Compound  Symmetry  Theory  Result
RhCoNi2  C2/m  PBE  density of states within about 0.2 eV of the Fermi level 1.225 states/eV per atom; mean Fermi velocity 2.925 10⁵ m/s; spin polarisation near the Fermi level -48.15 %; largest spin moment on one atom 1.657 μB
tetragonal AgCo  P4mm, #99  PBE  density of states within about 0.2 eV of the Fermi level 0.934 states/eV per atom; spin polarisation near the Fermi level -65.86 %; largest spin moment on one atom 1.720 μB
Ni4GeSi3  Pm  SCAN  density of states within about 0.2 eV of the Fermi level 0.255 states/eV per atom
TaWMo6  Pm  PBE  density of states within about 0.2 eV of the Fermi level 0.555 states/eV per atom